Calculated properties

Q: What does the RPA on two polymorphs (on r2SCAN's orbitals) give for cadmium orthosilicate (Cd2SiO4) in I4/mmm?
A: The energy above the other structure by the RPA is 245 meV per atom.

Task: estimate the the RPA on two polymorphs (on r2SCAN's orbitals) result for NiAs-type magnesium telluride in P6_3/mmc.
Answer: energy above the other structure by the RPA 37 meV per atom

Task: estimate the the RPA on two polymorphs (on r2SCAN's orbitals) result for Ca2Si in Fm-3m.
Answer: energy above the other structure by the RPA -7 meV per atom